Calculated properties

bare Ru(0001), reaction C6H13S* + H2O → HexSH + OH* at a full inhibitor layer of hexanethiol (bound by HexSH → C6H13S* + ½ H2; 5.7 per nm²), 1.57 nm² cell
functional: r2SCAN+rVV10
qB(reacting S, TS) from Bader charge analysis: -0.34 e
qB(reacting O, TS) from Bader charge analysis: -1.14 e
qB(reacting H, TS) from Bader charge analysis: 0.38 e

clean copper (100) surface, reaction BuSH → SBu* + H* (by S-H scission; BuSH = butanethiol), simulation cell cross-section 1.01 nm²
functional: r2SCAN+rVV10
qB(reacting S, TS) from Bader charge analysis: -0.25 e
qB(reacting H, TS) from Bader charge analysis: -0.03 e

amorphous-like RuO2 layer on Ru(0001) with 3.8 surface OH per nm² (modelling Ru's native oxide), reaction [C4H9S]* + Ru(tmm)(CO)3 → [C4H9S]Ru(tmm)(CO)2* + CO (Ru(tmm)(CO)3 = tricarbonyl(trimethylenemethane)ruthenium) at a full inhibitor layer of butanethiol (bound by BuSH + OH* → C4H9S* + H2O; 3.8 per nm²), simulation cell cross-section 1.57 nm²
functional: r2SCAN+rVV10
remark: one patch of a glass that a learned potential made
qB(reacting S, TS) from Bader charge analysis: -0.23 e
qB(reacting Ru, TS) from Bader charge analysis: 0.81 e
qB(reacting C, TS) from Bader charge analysis: 1.18 e